Q: What does AFQMC give for ordered MgTe0.5S0.5 (space group Cm)?
A: The crystal binding energy relative to isolated atoms is 3.350 eV atom⁻¹.